Compound, Space group, System, Functional, Result
orthorhombic HfNi5, No. 65, +1.5% equibiaxial strain in (100), r²SCAN, softest optical mode frequency at q = 0 (negative if unstable) 129.9 1/cm
tetragonal BHf5N4, No. 87, under an applied pressure of 1.5 GPa, r²SCAN, softest optical mode frequency at q = 0 (negative if unstable) 126.0 1/cm
orthorhombic Be2Cd2S3Se, No. 38, -, GGA-PBEsol, "softest optical mode frequency at q = 0 (negative if unstable) 46.61 1/cm; direction-averaged optical dielectric constant 6.260; n_avg (long-wavelength limit, mean over directions) 2.502"
tetragonal AgAt4In, No. 82, -0.8% equibiaxial strain in (001), r²SCAN, "softest optical mode frequency at q = 0 (negative if unstable) 21.11 1/cm; direction-averaged optical dielectric constant 5.020; n_avg (long-wavelength limit, mean over directions) 2.241"
orthorhombic CdHg4SSe4, No. 44, -, GGA-PBEsol, softest optical mode frequency at q = 0 (negative if unstable) 18.49 1/cm
CaZnBi, I4/mmm, -, PET-OMAD-S (machine-learned potential), softest optical mode frequency at q = 0 (negative if unstable) -37.06 1/cm
cubic F6MgTl2Zn, No. 225, -, GGA-PBEsol, "softest optical mode frequency at q = 0 (negative if unstable) 58.26 1/cm; direction-averaged optical dielectric constant 3.379; n_avg (long-wavelength limit, mean over directions) 1.838; birefringence (ne − no) 0.000"
monoclinic BrCd2Cl5Cs2, No. 8, -, r²SCAN, "softest optical mode frequency at q = 0 (negative if unstable) 37.01 1/cm; direction-averaged optical dielectric constant 3.112; n_avg (long-wavelength limit, mean over directions) 1.764"
tetragonal CoNi2PtSi2, No. 99, -, r²SCAN, softest optical mode frequency at q = 0 (negative if unstable) 106.9 1/cm
CsMgRhCl6, P312, -, PET-OMAD-S (machine-learned potential), softest optical mode frequency at q = 0 (negative if unstable) 47.76 1/cm
tetragonal BiInO2Sc, No. 107, "(001)-plane biaxial strain: +2.4%, cell clamped out of plane", r²SCAN, softest optical mode frequency at q = 0 (negative if unstable) -42.95 1/cm
Sr2NbO4, I4/mmm, on the lattice of Ba2NbO4, GGA-PBEsol, softest optical mode frequency at q = 0 (negative if unstable) 42.77 1/cm